r2SCAN+rVV10 run on Si(100)-(2×1) fully covered by NH2–Si–Si–H dimers, all oriented the same way within the row, etch step (*Si)2(*SiH)Si(NH2) + H2O(g) + H2O(g) → (*Si)(*SiH)Si(NH2)(OH) + *SiH + H2O(g) (H2O breaking the Si-Si back bond, with a second H2O as the proton's relay), A_cell = 1.18 nm² finished: TS imaginary frequency (lower bound) = 611 cm⁻¹
r²SCAN run on low-density amorphous InGaZnO4 (4.75 g/cm³), O atom (bonded to 1 In and 3 Zn at 1.98 to 2.14 Å), quenched, defect-free, sample ID 8 (remark: such values missed their lab check; a learned potential made the glass) finished: nuclear quadrupole coupling constant C_Q of ¹⁷O = 3.29 MHz, ηQ = 0.22